{"formula": "α-pentalithium aluminate", "case": "oxygen-site carbon, 8c lattice site at (0.01, 0.51, 0.75) in reduced coordinates", "xc": "hybrid DFT (HSE06)", "remark": "further charges may be stable", "transition level above valence band (-1/-2) [eV]": 5.67, "transition level below conduction band (-1/-2) [eV]": 0.96}
{"formula": "BiAl₂Sb", "sg": "I4̄2d, no. 122", "case": "bismuth-site carbon", "xc": "r²SCAN+rVV10 with HSE06 band edges", "transition level above valence band (0/-1) [eV]": 0.03, "transition level below conduction band (0/-1) [eV]": 1.24}
{"formula": "RhBa₄SbO₈", "sg": "Cmmm, no. 65", "case": "rhodium on the antimony site", "xc": "hybrid DFT (HSE06)", "remark": "further charges may be stable", "transition level above valence band (0/-1) [eV]": 0.47, "transition level below conduction band (0/-1) [eV]": 1.37, "transition level above valence band (-1/-2) [eV]": 0.99, "transition level below conduction band (-1/-2) [eV]": 0.85}
{"formula": "scandium vanadate (ScVO₄)", "sg": "Cmcm, no. 63", "case": "vanadium on the scandium site", "xc": "r²SCAN with HSE06 band edges", "remark": "further charges may be stable", "transition level above valence band (+2/+1) [eV]": 1.66, "transition level below conduction band (+2/+1) [eV]": 2.97, "transition level above valence band (+1/0) [eV]": 2.66, "transition level below conduction band (+1/0) [eV]": 1.97, "transition level above valence band (0/-1) [eV]": 3.69, "transition level below conduction band (0/-1) [eV]": 0.93}
{"formula": "Al₂Sr₃P₄", "sg": "C2/c, no. 15", "case": "aluminum-site cobalt", "xc": "hybrid DFT (HSE06)", "transition level above valence band (0/-1) [eV]": 0.27, "transition level below conduction band (0/-1) [eV]": 1.70, "transition level above valence band (-1/-2) [eV]": 1.76, "transition level below conduction band (-1/-2) [eV]": 0.21}
{"formula": "ordered Ga₀.₅Al₀.₅Sb", "sg": "P4̄m2, no. 115", "case": "antimony-site oxygen", "xc": "r²SCAN+rVV10 with HSE06 band edges", "remark": "further charges may be stable", "transition level above valence band (+1/-1) [eV]": 0.51, "transition level below conduction band (+1/-1) [eV]": 0.59}
{"formula": "Mo₂NdRbO₈", "sg": "Pbcn, no. 60", "case": "neodymium-site magnesium", "xc": "r²SCAN with HSE06 band edges", "remark": "4f levels left out", "transition level above valence band (0/-1) [eV]": 1.57, "transition level below conduction band (0/-1) [eV]": 3.56}
{"formula": "MgCN2", "sg": "P63/mmc", "case": "interstitial N", "xc": "hybrid DFT (HSE06)", "transition level above valence band (-2/-3) [eV]": 3.94, "transition level below conduction band (-2/-3) [eV]": 1.03}